Simulation summary

DFT-r2SCAN run on AuNiSb in F-43m, No. 216, (110)-oriented surface, 8.5 Å film finished: surface formation energy = 0.92 J/m²
DFT-HSE06 run on Fe4Ge in I4/m, No. 87, (110)-oriented surface, 4.4 Å film (remark: doubtful: it includes the strain energy of another functional's geometry) finished: surface formation energy = 2.39 J/m²
MS-B86bl run on Au2SnSb in R3m, No. 160, (11-20)-oriented surface, 8.3 Å film (remark: doubtful: it includes the strain energy of another functional's geometry) finished: surface formation energy = 0.37 J/m²
DFT-PBEsol run on Gd2BiO2 in I4/mmm, No. 139, (100)-oriented surface, 3.9 Å film finished: surface formation energy = 0.94 J/m²
DFT (LDA) run on ZrPd3 in I4/mmm, (100) surface, 4.0 Å film (remark: doubtful: it includes the strain energy of another functional's geometry) finished: surface formation energy = 2.29 J/m²
DFT-r2SCAN run on InAl3N2P2 in P3m1, No. 156, (11-20)-oriented surface, 8.8 Å film finished: surface formation energy = 0.05 J/m²
vdW-DF3-opt2 run on BaIr in P6_3/mmc, No. 194, (11-20)-oriented surface, 10.9 Å film (remark: doubtful: it includes the strain energy of another functional's geometry) finished: surface formation energy = 0.77 J/m²
PET-OMAD-S (machine-learned potential) run on TiTa in P4/mmm, (101) surface, 10.3 Å film finished: surface formation energy = 2.43 J/m²
DFT-HSE06 run on TaPd5Al4 in P4/mmm, No. 123, (110)-oriented surface, 8.4 Å film (remark: doubtful: it includes the strain energy of another functional's geometry) finished: surface formation energy = 1.50 J/m²
DFT-PBEsol run on Sr2AgAl in P2_1/m, No. 11, (010)-oriented surface, 9.3 Å film finished: surface formation energy = 0.68 J/m²
DFT-PBEsol run on tantalum monophosphide (TaP) in I4_1md, No. 109, (100)-oriented surface, 6.6 Å film finished: surface formation energy = 3.00 J/m²
MEAM (force field) run on PdNi3 in R-3m, No. 166, (11-20)-oriented surface, 7.7 Å film finished: surface formation energy = 1.76 J/m²
HSE12 run on Ti4AlSiC2 in P-6m2, No. 187, (11-20)-oriented surface, 4.5 Å film (remark: doubtful: it includes the strain energy of another functional's geometry) finished: surface formation energy = 2.69 J/m²
N12 run on YZrBi in P4/nmm, No. 129, (100)-oriented surface, 8.6 Å film (remark: doubtful: it includes the strain energy of another functional's geometry) finished: surface formation energy = 1.37 J/m²
HISS run on Sc6Ir5Pt in Cmmm, No. 65, (010)-oriented surface, 19.9 Å film (remark: doubtful: it includes the strain energy of another functional's geometry) finished: surface formation energy = 2.39 J/m²
HISS run on lithium niobate-type magnesium titanium trioxide, (11-20)-oriented surface, 7.6 Å film (remark: doubtful: it includes the strain energy of another functional's geometry) finished: surface formation energy = 1.55 J/m²
DFT (LDA) run on NbW4 in C2/m, (110) surface, 12.7 Å film (remark: doubtful: it includes the strain energy of another functional's geometry) finished: surface formation energy = 3.81 J/m²
HISS run on Pb3CdSeTe3 in Amm2, No. 38, (010)-oriented surface, 22.0 Å film (remark: doubtful: it includes the strain energy of another functional's geometry) finished: surface formation energy = 0.37 J/m²
r2SCAN+D3(BJ)-ATM run on Cd5S3SeTe in Imm2, No. 44, (010)-oriented surface, 8.5 Å film (remark: doubtful: it includes the strain energy of another functional's geometry) finished: surface formation energy = 0.45 J/m²
vdW-DF3-opt2 run on Na2CdSiSe4 in I-42m, No. 121, (001)-oriented surface, 9.9 Å film (remark: doubtful: it includes the strain energy of another functional's geometry) finished: surface formation energy = 0.80 J/m²
DFT-r2SCAN run on ordered AlAs0.25Sb0.75 in P3m1, No. 156, (11-20)-oriented surface, 4.3 Å film finished: surface formation energy = 0.51 J/m²
PBEsol+SOC run on Rh4Co in C2/m, No. 12, (100)-oriented surface, 11.4 Å film finished: surface formation energy = 2.91 J/m²
DFT-r2SCAN run on Ba2SrAg in R3m, No. 160, (11-20)-oriented surface, 9.0 Å film finished: surface formation energy = 0.41 J/m²
DFT-r2SCAN run on CdHg2Zn2Te5 in C2, (100) surface, 15.0 Å film finished: surface formation energy = 0.42 J/m²
EAM (force field) run on Au8Al in I4/mmm, No. 139, (101)-oriented surface, 3.6 Å film finished: surface formation energy = 1.18 J/m²
DFT-HSE06 run on Ni2As in Fm-3m, No. 225, (111)-oriented surface, 6.2 Å film (remark: doubtful: it includes the strain energy of another functional's geometry) finished: surface formation energy = 0.59 J/m²
DFT-HSE06 run on RbAgGaF6 in C2, No. 5, (100)-oriented surface, 8.6 Å film (remark: doubtful: it includes the strain energy of another functional's geometry) finished: surface formation energy = 0.20 J/m²
MACE-MPA-0 (machine-learned potential) run on AlB2As3 in I-4m2, No. 119, (100)-oriented surface, 7.1 Å film finished: surface formation energy = 0.64 J/m²
SevenNet-l3i5 (machine-learned potential) run on zinc monoxide (ZnO) in I4/m, No. 87, (110)-oriented surface, 11.6 Å film finished: surface formation energy = 0.43 J/m²
MACE-MPA-0 (machine-learned potential) run on Hf3RuZn2 in P4/mmm, No. 123, (110)-oriented surface, 4.6 Å film finished: surface formation energy = 1.62 J/m²
DFT (LDA) run on Pb3SnSe4 in C2/m, No. 12, (010)-oriented surface, 10.7 Å film (remark: doubtful: it includes the strain energy of another functional's geometry) finished: surface formation energy = 0.58 J/m²
DFT-PBEsol run on V3Ir in Fm-3m, (110) surface, 6.3 Å film finished: surface formation energy = 3.10 J/m²